DFT (PBEsol) gives O migration along the Σ5 (210)[001] symmetric tilt grain boundary in fcc Ir (remark: the same calculation in r2SCAN missed its lab check) an energy of the substitutional O above the most stable state of O there of 0.33 eV and an energy of the interstitial O above the most stable state of O there of 0.00 eV.